Crystal; Space group; System; Method; E_vac − E_F [eV]
Pd3AuSn6(11-20) surface; R-3m, rhombohedral; 6.6 Å slab; HSE; 4.38
La5Ir2Zn5(1 0 0) surface; C2/m, monoclinic; 17.2 Å slab; HSE; 2.58
Au8ZnAl2; P-1; (001) surface, 13.2 Å film; HSE; 4.92
Rh2CuAl8; C2/m; (010) surface, 13.6 Å film; r²SCAN; 4.37
L12 TaRh3(1 1 1) surface; Pm-3m, cubic; 17.8 Å slab; r2SCAN+D3(BJ); 4.95
PtPd5(1 0 0) surface; C2/m, monoclinic; 6.7 Å slab; DFT-LDA; 5.64
Mg5In; Amm2; (100) surface, 6.5 Å film; r²SCAN; 3.36
Sc4Ge2O(1 0 0) surface; I4/mmm, tetragonal; 8.3 Å slab; r²SCAN; 3.22